Simulation summary

When the gas-phase reaction BBr3(NMe3) → BBr3 + NMe3 is calculated with a collision-limit estimate on ωB97M-V//PBE0-D3(BJ) (remark: not checked against measurements), the log10 of an upper bound on the high-pressure rate constant in s⁻¹ (200 °C) is 4.1, the log10 of an upper bound on the high-pressure rate constant in s⁻¹ (300 °C) is 6.7 and the log10 of an upper bound on the high-pressure rate constant in s⁻¹ (400 °C) is 8.6. When the gas-phase reaction [Nb(OEt)5]2 → 2 Nb(OEt)5 is calculated with a collision-limit estimate on ωB97M(2)//PBE0-D3(BJ) (remark: not checked against measurements), the log10 of an upper bound on the high-pressure rate constant in s⁻¹ (200 °C) is 4.9, the log10 of an upper bound on the high-pressure rate constant in s⁻¹ (300 °C) is 7.8 and the log10 of an upper bound on the high-pressure rate constant in s⁻¹ (400 °C) is 9.9. When the gas-phase reaction AlMe2(hfac) → AlMe2 + hfac (hfac: hexafluoroacetylacetonato) is calculated with a collision-limit estimate on ωB97M-V//PBE0-D3(BJ) (remark: not checked against measurements), the log10 of an upper bound on the high-pressure rate constant in s⁻¹ (200 °C) is -43.9, the log10 of an upper bound on the high-pressure rate constant in s⁻¹ (300 °C) is -32.6 and the log10 of an upper bound on the high-pressure rate constant in s⁻¹ (400 °C) is -24.6. We ran a collision-limit estimate on ωB97M-V//PBE0-D3(BJ) on the gas-phase reaction Mg(iPr)Cl → MgCl + iPr (remark: not checked against measurements) and found that its log10 of an upper bound on the high-pressure rate constant in s⁻¹ (200 °C) is -5.9, its log10 of an upper bound on the high-pressure rate constant in s⁻¹ (300 °C) is -1.7 and its log10 of an upper bound on the high-pressure rate constant in s⁻¹ (400 °C) is 1.3. We ran a collision-limit estimate on PBE0-D3(BJ) on the gas-phase reaction Co(nacnac)3 → Co(nacnac)2 + nacnac (nacnac: N,N'-dimethyl-2,4-pentanediiminato) (remark: not checked against measurements; the functionals disagree widely; at the collision or kT/h limit) and found that its log10 of an upper bound on the high-pressure rate constant in s⁻¹ (200 °C) is 13.0, its log10 of an upper bound on the high-pressure rate constant in s⁻¹ (300 °C) is 13.1 and its log10 of an upper bound on the high-pressure rate constant in s⁻¹ (400 °C) is 13.1. We ran a collision-limit estimate on r2SCAN-D4//PBE0-D3(BJ) on the gas-phase reaction Mn(iPr-fmd)2 → Mn(iPr-fmd) + iPr-fmd (iPr-fmd: N,N'-diisopropylformamidinato) (remark: not checked against measurements) and found that its log10 of an upper bound on the high-pressure rate constant in s⁻¹ (200 °C) is -20.3, its log10 of an upper bound on the high-pressure rate constant in s⁻¹ (300 °C) is -13.1 and its log10 of an upper bound on the high-pressure rate constant in s⁻¹ (400 °C) is -8.0. When the gas-phase reaction SiF(OMe)3 → SiF(OMe)2 + OMe is calculated with a collision-limit estimate on ωB97M(2)//PBE0-D3(BJ) (remark: not checked against measurements), the log10 of an upper bound on the high-pressure rate constant in s⁻¹ (200 °C) is -37.6, the log10 of an upper bound on the high-pressure rate constant in s⁻¹ (300 °C) is -27.5 and the log10 of an upper bound on the high-pressure rate constant in s⁻¹ (400 °C) is -20.5. When the gas-phase reaction AsCl2(NHMe) → AsCl2 + NHMe is calculated with a collision-limit estimate on ωB97M(2)//PBE0-D3(BJ) (remark: not checked against measurements), the log10 of an upper bound on the high-pressure rate constant in s⁻¹ (200 °C) is -12.0, the log10 of an upper bound on the high-pressure rate constant in s⁻¹ (300 °C) is -6.6 and the log10 of an upper bound on the high-pressure rate constant in s⁻¹ (400 °C) is -2.8. We ran a collision-limit estimate on CCSD(T)//PBE0-D3(BJ) on the gas-phase reaction InEt2 → InEt + Et (remark: not checked against measurements) and found that its log10 of an upper bound on the high-pressure rate constant in s⁻¹ (200 °C) is 9.3, its log10 of an upper bound on the high-pressure rate constant in s⁻¹ (300 °C) is 10.9 and its log10 of an upper bound on the high-pressure rate constant in s⁻¹ (400 °C) is 12.1. We ran a collision-limit estimate on ωB97M(2)//PBE0-D3(BJ) on the gas-phase reaction MoCl5Br → MoCl5 + Br (remark: not checked against measurements) and found that its log10 of an upper bound on the high-pressure rate constant in s⁻¹ (200 °C) is 9.1, its log10 of an upper bound on the high-pressure rate constant in s⁻¹ (300 °C) is 10.5 and its log10 of an upper bound on the high-pressure rate constant in s⁻¹ (400 °C) is 11.4. When the gas-phase reaction [Zn(CF3)2]2 → 2 Zn(CF3)2 is calculated with a collision-limit estimate on ωB97M(2)//PBE0-D3(BJ) (remark: not checked against measurements; the dimer is a loose pair; at the collision or kT/h limit), the log10 of an upper bound on the high-pressure rate constant in s⁻¹ (300 °C) is 13.1. We ran a collision-limit estimate on CCSD(T)//PBE0-D3(BJ) on the gas-phase reaction Si(NEtMe)(OMe)3 → Si(NEtMe)(OMe)2 + OMe (remark: not checked against measurements) and found that its log10 of an upper bound on the high-pressure rate constant in s⁻¹ (200 °C) is -37.6, its log10 of an upper bound on the high-pressure rate constant in s⁻¹ (300 °C) is -27.7 and its log10 of an upper bound on the high-pressure rate constant in s⁻¹ (400 °C) is -20.7. We ran a collision-limit estimate on PBE0-D3(BJ) on the gas-phase reaction TaF4(NHtBu) → TaF4 + NHtBu (remark: not checked against measurements) and found that its log10 of an upper bound on the high-pressure rate constant in s⁻¹ (200 °C) is -21.2, its log10 of an upper bound on the high-pressure rate constant in s⁻¹ (300 °C) is -14.0 and its log10 of an upper bound on the high-pressure rate constant in s⁻¹ (400 °C) is -8.9. When the gas-phase reaction W(NH2)5 → W(NH2)4 + NH2 is calculated with a collision-limit estimate on ωB97M(2)//PBE0-D3(BJ) (remark: not checked against measurements; a ground state's spin is unsure), the log10 of an upper bound on the high-pressure rate constant in s⁻¹ (200 °C) is -19.2, the log10 of an upper bound on the high-pressure rate constant in s⁻¹ (300 °C) is -12.9 and the log10 of an upper bound on the high-pressure rate constant in s⁻¹ (400 °C) is -8.4. When the gas-phase reaction La(iPr-amd)3 → La(iPr-amd)2 + iPr-amd (iPr-amd: N,N'-diisopropylacetamidinato) is calculated with a collision-limit estimate on r2SCAN-D4//PBE0-D3(BJ) (remark: not checked against measurements; the functionals disagree widely), the log10 of an upper bound on the high-pressure rate constant in s⁻¹ (200 °C) is -26.9, the log10 of an upper bound on the high-pressure rate constant in s⁻¹ (300 °C) is -18.3 and the log10 of an upper bound on the high-pressure rate constant in s⁻¹ (400 °C) is -12.3. When the gas-phase reaction WCl2(OH)4 → WCl2(OH)3 + OH is calculated with a collision-limit estimate on CCSD(T)//PBE0-D3(BJ) (remark: not checked against measurements), the log10 of an upper bound on the high-pressure rate constant in s⁻¹ (200 °C) is -15.6, the log10 of an upper bound on the high-pressure rate constant in s⁻¹ (300 °C) is -9.7 and the log10 of an upper bound on the high-pressure rate constant in s⁻¹ (400 °C) is -5.6.